r2SCAN-D4/SMD//B3LYP-D4 predicts that the aqueous cleavage of the Si-F bond of Si(OH)3-F by OH⁻ (4 further explicit waters, etchant at 1 mol/L, associative path) (remark: this method missed its lab check) has a G(reactant complex) − G(separated reactants) at 25 °C of -28.0 kJ/mol, a first transition-state Gibbs energy referenced to infinitely separated reactants (silicon–oxygen bond formation and 2 hydrogen transfers, 25 °C) of 16.9 kJ/mol, a G(adduct intermediate) − G(separated reactants) at 25 °C of -18.8 kJ/mol, a relative free energy of TS2 at 25 °C (Si-F cleavage, separated reactants taken as zero) of -4.5 kJ/mol and a ΔG of the product complex vs. separated reactants (25 °C) of -42.7 kJ/mol.

LC-ωPBE-D3(BJ)/SMD//B3LYP-D4 predicts that the aqueous oxidation of the Si-H bond of SiH-H on an edge of a ten-atom cage cut from silicon and capped with H, as on a (100) face (a cluster model of silicon) by H2SO5 (3 further explicit waters, etchant at 1 mol/L, its parts already together, one-step oxidation) (remark: this method missed its lab check) has a G(reactant complex) − G(separated reactants) at 25 °C of 28.2 kJ/mol, a relative Gibbs energy of the TS referenced to separated reactants (Si-O forms, H-O forms, Si-H breaks, O-O breaks, H transfers, 25 °C) of 153.8 kJ/mol and a ΔG of the product complex vs. separated reactants (25 °C) of -410.6 kJ/mol.

PBE0-D3(BJ)/SMD//B3LYP-D4 predicts that Si-Si bond cleavage in SiF3-SiH2F (a cluster model of silicon) by HF in aqueous solution (3 further explicit waters, etchant at 1 mol/L, associative path) (remark: this method missed its lab check) has a G(reactant complex) − G(separated reactants) at 25 °C of 14.6 kJ/mol, a Gibbs energy of the first transition state relative to the separated reactants (Si-F forms, Si-O forms and H transfer, 25 °C) of 40.5 kJ/mol, a G(adduct intermediate) − G(separated reactants) at 25 °C of 28.9 kJ/mol, a Gibbs energy ΔG of the second TS (silicon–silicon bond cleavage and hydrogen transfer) relative to the separate reactants at 25 °C of 99.1 kJ/mol and a ΔG of the product complex vs. separated reactants (25 °C) of -97.2 kJ/mol.

PBE0-D3(BJ)/SMD//B3LYP-D4 gives Ge–Si oxidation by ClO⁻(aq) in SiGe modeled as the Ge(SiH3)3-SiH3 cluster (3 further explicit waters, etchant at 1 mol/L, multistep oxidation) (remark: this method missed its lab check) a G(reactant complex) − G(separated reactants) at 25 °C of 42.3 kJ/mol, a ΔG‡(TS1) vs. separated reactants (Si–O formation, 25 °C) of 50.6 kJ/mol, a Gibbs free energy of the intermediate (bond intact) relative to the separated reactants at 25 °C of 44.7 kJ/mol, a Gibbs energy of the second transition state relative to the separated reactants (Ge-O forms, Ge-Si breaks and O-Cl breaks, 25 °C) of 46.9 kJ/mol and a ΔG of the product complex vs. separated reactants (25 °C) of -337.2 kJ/mol.

ωB97M-V/SMD//B3LYP-D4 gives the rupture of the Ti–N bond of TiF3-NH2 (a molecular model of the oxidised surface of titanium nitride) by the HF2⁻ anion in water (3 further explicit waters, etchant at 1 mol/L, a path on which the metal first binds the new group) (remark: this method missed its lab check; includes the metal's uptake of water; the metal may hold too few waters) a G(reactant complex) − G(separated reactants) at 25 °C of -100.4 kJ/mol, a ΔG‡(TS1) vs. separated reactants (Ti–F formation, 25 °C) of -62.8 kJ/mol, a free energy at 25 °C of the intermediate with the bond unbroken and a new non-aqua ligand on the metal centre, relative to the isolated reactants of -122.6 kJ/mol, a relative free energy of TS2 at 25 °C (Ti-N cleavage, separated reactants taken as zero) of -77.1 kJ/mol and a ΔG of the product complex vs. separated reactants (25 °C) of -154.8 kJ/mol.

ωB97M-V/SMD//B3LYP-D4 predicts that the aqueous cleavage of the Si-Ge bond of SiH(OH)2-GeH3 (a cluster model of SiGe) by HF with H3O⁺ (3 further explicit waters, etchant at 1 mol/L, its parts already together, associative path) (remark: this method missed its lab check) has a G(reactant complex) − G(separated reactants) at 25 °C of 25.7 kJ/mol, a Gibbs free energy difference ΔG at 25 °C of transition state 1 (Si-F formation accompanied by H transfer) with respect to the sum of the isolated reactants of 68.5 kJ/mol, a G_rel of the 1st intermediate (adduct, T = 25 °C, referenced to separated reactants) of 48.2 kJ/mol, a relative free energy of TS2 at 25 °C (Si-Ge cleavage, separated reactants taken as zero) of 73.9 kJ/mol, a relative free energy of the bond-cleaved second intermediate bearing a new group on its center (25 °C, sum of isolated reactants set to zero) of 55.6 kJ/mol and a ΔG of the product complex vs. separated reactants (25 °C) of -98.9 kJ/mol.

PBE0-D3(BJ)/SMD//B3LYP-D4 gives the aqueous cleavage of the Si-N bond of SiF3-N(SiH3)2 (a cluster model of silicon nitride) by F⁻ (no further explicit waters, etchant at 1 mol/L, associative path) (remark: this method missed its lab check; with so few waters the separated reactants lie too high, so the etchant seems too reactive) a G(reactant complex) − G(separated reactants) at 25 °C of 19.6 kJ/mol, a ΔG‡(TS1) vs. separated reactants (Si–F formation, 25 °C) of 25.3 kJ/mol, a G(adduct intermediate) − G(separated reactants) at 25 °C of -111.2 kJ/mol and a ΔG of the product complex vs. separated reactants (25 °C) of 50.6 kJ/mol.

PBE0-D3(BJ)/SMD//B3LYP-D4 gives the In-O bond-breaking reaction in wet etching of In silicate by aqueous HCl (cluster model In(OH)2(H2O)-OSi(OH)3) (3 further explicit waters, etchant at 1 mol/L, its parts already together, a path on which the metal first binds the new group) (remark: this method missed its lab check; includes the metal's uptake of water; the metal may hold too few waters; forms with a further bridge, which can be much lower, were left out) a G(reactant complex) − G(separated reactants) at 25 °C of -66.7 kJ/mol, a ΔG‡(TS1) vs. separated reactants (In–Cl formation, 25 °C) of -42.9 kJ/mol, a ΔG for forming the first intermediate, with the bond unbroken and a new non-water ligand on the metal, from the separate reactants at 25 °C of -79.5 kJ/mol, a Gibbs free energy of TS2 (2 H transfers) relative to the separated reactants at 25 °C of -61.9 kJ/mol, a Gibbs free energy of the second intermediate (bond intact, new non-water ligand on the metal) relative to the separated reactants at 25 °C of -68.5 kJ/mol and a free energy at 25 °C of the third activated complex (cleavage of the In-O bond) with the separated reactants taken as zero of -56.5 kJ/mol.

ωB97M-V/SMD//B3LYP-D4 predicts that the Si–N bond-breaking reaction of the SiCN model cluster Si(CH3)3-NHSiH3 with HF and H3PO4 in water (3 further explicit waters, etchant at 1 mol/L, its parts already together, direct path with no adduct) (remark: this method missed its lab check) has a G(reactant complex) − G(separated reactants) at 25 °C of 4.5 kJ/mol, a Gibbs free energy of the transition state (Si–F formation, Si–N cleavage and H transfer) relative to the separated reactants at 25 °C of 34.0 kJ/mol and a ΔG of the product complex vs. separated reactants (25 °C) of -48.3 kJ/mol.

r2SCAN-D4/SMD//B3LYP-D4 predicts that cleavage of the In-O bond of an In(OH)2(H2O)-OSn(OH)3 model cluster (oxide of In, Ga, Zn or Sn, e.g. IGZO, ITO) by the anion HF2⁻ in water (3 further explicit waters, etchant at 1 mol/L, a path on which the metal first binds the new group) (remark: this method missed its lab check; includes the metal's uptake of water; the metal may hold too few waters; forms with a further bridge, which can be much lower, were left out) has a G(reactant complex) − G(separated reactants) at 25 °C of -107.7 kJ/mol, a Gibbs free energy difference ΔG at 25 °C of transition state 1 (In-F formation accompanied by H transfer) with respect to the sum of the isolated reactants of -89.2 kJ/mol, a ΔG for forming the first intermediate, with the bond unbroken and a new non-water ligand on the metal, from the separate reactants at 25 °C of -134.8 kJ/mol, a G(TS2) − G(separated reactants), In–F forming, In–O breaking, 25 °C of -103.9 kJ/mol, a Gibbs free energy of the second intermediate (bond intact, new non-water ligand on the metal) relative to the separated reactants at 25 °C of -159.1 kJ/mol and a free energy at 25 °C of the third activated complex (cleavage of the In-O bond) with the separated reactants taken as zero of -107.3 kJ/mol.

PBE0-D3(BJ)/SMD//B3LYP-D4 gives the aqueous cleavage of the Ta-O bond of TaO(OH)2-OTaO(OH)2 (a cluster model of Ta2O5) by F⁻ (6 further explicit waters, etchant at 1 mol/L, a path on which the metal first binds the new group) (remark: this method missed its lab check; includes the metal's uptake of water; the metal may hold too few waters; forms with a further bridge, which can be much lower, were left out) a G(reactant complex) − G(separated reactants) at 25 °C of -82.6 kJ/mol, a ΔG‡(TS1) vs. separated reactants (Ta–F formation, 25 °C) of -67.1 kJ/mol, a ΔG for forming the first intermediate, with the bond unbroken and a new non-water ligand on the metal, from the separate reactants at 25 °C of -107.6 kJ/mol, a TS2 free energy referenced to the free reactants (H-transfer step, T = 25 °C) of -77.8 kJ/mol, a Gibbs free energy of the second intermediate (bond intact, new non-water ligand on the metal) relative to the separated reactants at 25 °C of -89.5 kJ/mol and a free energy at 25 °C of the third activated complex (cleavage of the Ta-O bond) with the separated reactants taken as zero of -63.0 kJ/mol.

r2SCAN-D4/SMD//B3LYP-D4 gives the aqueous-phase H2O2 oxidation of the Si(SiH3)F2-SiH3 cluster model of Si at its Si-Si bond (6 further explicit waters, etchant at 1 mol/L, multistep oxidation) (remark: this method missed its lab check) a G(reactant complex) − G(separated reactants) at 25 °C of 24.8 kJ/mol, a G(adduct intermediate) − G(separated reactants) at 25 °C of 17.2 kJ/mol, a Gibbs energy at 25 °C of the 2nd TS (forming bond Si–O, breaking bonds Si–Si and O–O, 2 hydrogen transfers) minus that of the separated reactants of 11.2 kJ/mol and a ΔG of the product complex vs. separated reactants (25 °C) of -516.0 kJ/mol.

r2SCAN-D4/SMD//B3LYP-D4 gives the Al-N hydrolysis step in acidic wet etching of AlN (modeled by the Al(NH2)2(NH3)-NHAl(NH2)2(NH3) cluster) with aqueous H3O⁺ (3 further explicit waters, etchant at 1 mol/L, hydrolysis) (remark: this method missed its lab check; includes the metal's uptake of water; the metal may hold too few waters; forms with a further bridge, which can be much lower, were left out) a G(reactant complex) − G(separated reactants) at 25 °C of -368.0 kJ/mol, a Gibbs energy of activation Δ‡G from separated reactants (aluminum–nitrogen bond cleavage, T = 25 °C) of -315.4 kJ/mol and a ΔG of the product complex vs. separated reactants (25 °C) of -369.9 kJ/mol.

ωB97M-V/SMD//B3LYP-D4 gives the aqueous-phase reaction in which the ClO⁻ anion oxidizes the Si-H bond of a Si(SiH3)F2-H cluster used to model silicon (3 further explicit waters, etchant at 1 mol/L, multistep oxidation) (remark: this method missed its lab check) a G(reactant complex) − G(separated reactants) at 25 °C of 25.7 kJ/mol, a G(adduct intermediate) − G(separated reactants) at 25 °C of -16.6 kJ/mol, a free-energy barrier height of TS2 vs. free reactants (H–O made, Si–H and O–Cl broken), 25 °C of 40.2 kJ/mol and a ΔG of the product complex vs. separated reactants (25 °C) of -420.1 kJ/mol.

ωB97M-V/C-PCM//B3LYP-D4 predicts that Sn-O bond breaking by H2O in the water-solvated Sn(OH)3-OSn(OH)3 cluster model of SnO2 (6 further explicit waters, in pure water, hydrolysis) (remark: this method missed its lab check; a structure keeps a stray imaginary mode; includes the metal's uptake of water; the metal may hold too few waters; forms with a further bridge, which can be much lower, were left out) has a G(reactant complex) − G(separated reactants) at 25 °C of -130.1 kJ/mol.

r2SCAN-D4/SMD//B3LYP-D4 gives the aqueous oxidation of the Si-Si bond of SiH2(OH)-SiH3 (a silicon cluster model) by peracetic acid with HF (3 further explicit waters, etchant at 1 mol/L, its parts already together, multistep oxidation) (remark: this method missed its lab check) a G(reactant complex) − G(separated reactants) at 25 °C of 16.3 kJ/mol, a Gibbs free energy difference ΔG at 25 °C of transition state 1 (Si-O formation accompanied by H transfer) with respect to the sum of the isolated reactants of 55.9 kJ/mol, a G(adduct intermediate) − G(separated reactants) at 25 °C of 53.1 kJ/mol, a Gibbs energy at 25 °C of the 2nd TS (forming bond Si–O, breaking bonds Si–Si and O–O, 3 hydrogen transfers) minus that of the separated reactants of 44.3 kJ/mol and a ΔG of the product complex vs. separated reactants (25 °C) of -511.1 kJ/mol.